Computed values

Nb2Co2InSb [I-42d], electrons by HSE06 + SOC → Seebeck coefficient at 300 K (doping 1e+18 per cm³) -556 μV/K, Seebeck coefficient at 300 K (doping 1e+19 per cm³) -362 μV/K, Seebeck coefficient at 300 K (doping 1e+20 per cm³) -191 μV/K, Seebeck coefficient at 300 K (doping 1e+21 per cm³) -59 μV/K
NbSeI [R3m, rhombohedral] by r2SCAN+rVV10 → rms displacement along one axis at 298 K (Nb) 0.082 Å, rms displacement along one axis at 298 K (Se) 0.092 Å, rms displacement along one axis at 298 K (I) 0.092 Å
BeAlSiO4(OH) [P2_1/c, monoclinic] by r2SCAN meta-GGA → rms displacement at 298 K (H, a) 0.148 Å, rms displacement at 298 K (H, b) 0.152 Å, rms displacement at 298 K (H, c) 0.180 Å, rms displacement at 298 K (Si, a) 0.053 Å, rms displacement at 298 K (Si, b) 0.053 Å, rms displacement at 298 K (Si, c) 0.052 Å
BaSr3O4 [Cmmm, orthorhombic], temperature: 300 K by r2SCAN meta-GGA → lattice thermal conductivity 4.2 W/(m K), isotopically pure lattice thermal conductivity 4.2 W/(m K), lattice thermal conductivity in 100 nm grains 2.8 W/(m K), lattice thermal diffusivity 2.0 mm²/s, isochoric heat capacity 2.07 MJ/(m³ K), heat capacity weighted anharmonic linewidth percent of frequency 4.3
BaAu2SnSeS3 [P1, triclinic], temperature: 300 K by r2SCAN+rVV10 → median free path (heat carriers) 13 nm, median speed (heat carriers) 1.2 km/s, median lifetime (heat carriers) 11 ps
Ba2AgBi [Fm-3m, cubic], temperature: 300 K by r2SCAN+rVV10 → cubic forces at classical thermal displacements percent of harmonic 24, four phonon percent of heat carrying phonons scattering 20, tunnelling percent of conductivity 8
Mg2ZnN2 [I4/mmm, tetragonal] by r2SCAN meta-GGA → rms displacement along one axis at 0 K (Mg) 0.051 Å, rms displacement along one axis at 0 K (Zn) 0.043 Å, rms displacement along one axis at 0 K (N) 0.055 Å
KBO2 [R-3c] by r2SCAN meta-GGA → strongest infrared line 1427 cm-1, strongest infrared line's intensity 1061 km/mol, total infrared intensity 2362 km/mol, highest polar longitudinal frequency 1513 cm-1
ZnSb2O6 [P4_2/mnm, tetragonal], n-type carriers by r2SCAN + SOC → Seebeck coefficient at 900 K (doping 1e+18 per cm³) -461 μV/K, Seebeck coefficient at 900 K (doping 1e+19 per cm³) -267 μV/K, Seebeck coefficient at 900 K (doping 1e+20 per cm³) -104 μV/K
Ag2BeGeS4 [I-4, tetragonal] by r2SCAN meta-GGA → strongest infrared line 512 cm-1, strongest infrared line's intensity 1155 km/mol, total infrared intensity 2875 km/mol, highest polar longitudinal frequency 542 cm-1
CuHg2GaS4 [I-4, tetragonal], n-type carriers by HSE06 + SOC → Seebeck coefficient at 900 K (doping 1e+18 per cm³) -372 μV/K, Seebeck coefficient at 900 K (doping 1e+19 per cm³) -191 μV/K, Seebeck coefficient at 900 K (doping 1e+20 per cm³) -69 μV/K
CuInSeS [R3m, rhombohedral], temperature: 300 K by r2SCAN meta-GGA (remark: metallic, and in good metals electrons carry most of the heat; the lattice part leaves out scattering by electrons, so may be too high) → lattice thermal conductivity within one 100 nm grain (a) 3.7 W/(m K), lattice thermal conductivity within one 100 nm grain (b) 3.7 W/(m K), lattice thermal conductivity within one 100 nm grain (c) 2.4 W/(m K)
Zn3BeSe4 [P-43m] by r2SCAN meta-GGA → Frohlich mass (hole) 0.78 m_e, Frohlich mass (electron) 0.16 m_e
MnAl2O4 spinel [Fd-3m] by r2SCAN+U → mean phonon frequency (Mn) 227 cm-1, mean phonon frequency (Al) 415 cm-1, mean phonon frequency (O) 503 cm-1
HgCdTe2 [Cm, monoclinic] by r2SCAN and r2SCAN+rVV10 → static dielectric constant 15.0
chalcopyrite AgGaS2 [I-42d] by r2SCAN meta-GGA → highest phonon frequency 389 cm-1, highest longitudinal phonon frequency at gamma 389 cm-1, mean phonon frequency 194 cm-1, Debye temperature of the mean phonon frequency 373 K, widest phonon gap 46 cm-1, zero point energy 36.1 meV/atom; vs expt.: Debye temperature = 255 K (single crystal)